First-principles data

- Bi16FeGe16Te47 (P1): r²SCAN+rVV10 density 6.52 g/cm³, energy above competing phases 38 meV/atom, cohesive energy 3.00 eV/atom
- Sc2Zr5O13 (P-1): r2SCAN meta-GGA density 5.46 g/cm³, energy above competing phases 40 meV/atom, cohesive energy 7.40 eV/atom [observed: Sc2Zr5O13 (R-3): density = 5420 kg/m³]